First-principles data

formula	symmetry	case	method	remark	result
Ga6Ti2C	Fm-3m	-	DFT-PBE	-	D(E) averaged from about 0.2 eV below to about 0.2 eV above EF 0.820 states/eV per atom
Ti2Si3C3Sn2	R3m	-	PET-OMat-S (machine-learned potential)	-	cell volume per atom 15.7 Å3/atom
1T-TiSe2	P-3m1	+1.5% biaxial strain in the (0001) plane, other dimensions held	DFT (LDA)	-	frequency of the lowest Γ-point optical mode (negative values denote imaginary frequencies) 142.6 cm-1
Zn2Cu5Gd2	R-3m	-	PBE+U	-	heat of formation -0.21 eV/atom
NbZrBa2O6	P4/mmm	-	DFT-PBE	-	D(E) averaged from about 0.2 eV below to about 0.2 eV above EF 0.236 states/eV per atom; Voigt–Reuss–Hill shear modulus 89.87 GPa; E_Hill 226.6 GPa; stiffness matrix element C11 303.4 GPa; stiffness matrix element C12 84.47 GPa; stiffness matrix element C13 87.42 GPa
Pb3SSe2	P-3m1	-	DFT-PBEsol	-	cell length a 5.172 Å; length of lattice vector c 6.380 Å; volumetric mass density 9.116 g/cm3; average nearest-neighbor distance 3.059 Å
zinc-blende GaAs	F-43m	-2% biaxial strain in the (001) plane	MACE-MPA-0 (machine-learned potential)	-	elastic strain energy 5.347 meV atom⁻¹; direction-averaged in-plane stress σip (positive for tension) -1.839 GPa
SnBi	I-4m2	+1.2% biaxial strain in the (100) plane	PET-OMat-S (machine-learned potential)	without LO-TO splitting	highest Γ-point phonon frequency 76 cm-1
Pt4GeV	P-6m2	+1.2% biaxial strain in the (0001) plane	DFT (LDA)	-	D(E) averaged from about 0.2 eV below to about 0.2 eV above EF 0.948 states/eV per atom; degree of spin polarisation around EF 27.88 %; largest atomic spin magnetic moment 0.925 μ_B
CsPbSnCl5	Fmmm	-	DFT (LDA)	-	theoretical minimum direct band gap 3.052 eV
sodium yttrium sulfide (NaYS2)	R-3m	-	DFT-PBEsol	-	Voigt–Reuss–Hill shear modulus 31.82 GPa; E_Hill 78.39 GPa; stiffness matrix element C11 111.3 GPa; stiffness matrix element C12 29.10 GPa; stiffness matrix element C13 25.27 GPa
PtSeTe	P3m1	at 1 GPa	optB88-vdW	-	cell volume per atom 23.6 Å3/atom